Computed values

At the r2SCAN level, NaCuFe2O4 (P21) shows a cell volume per atom of 14.1 Å³ per atom. According to PET-MAD corrected by r2SCAN, by classical dynamics at 300 K, BeV2O6 (C2/c) has a linear thermal expansivity at room temperature by molecular dynamics using an interatomic potential corrected by density functional theory of 63.9 ppm/K. According to r2SCAN, rock-salt scandium monoantimonide (Fm-3m) has a crystal density of 5.44 g/cm³, a formation energy ΔE_cp relative to the most competing phases of -209 meV/atom, an atomization energy per atom of 4.41 eV/atom and a density of states at the Fermi level of 0.14 per eV per atom. In the lab, it shows a cohesive energy of 774 kJ/mol (heats of formation). According to r2SCAN, CrB-type nickel monoboride has a K_0 of 278 GPa.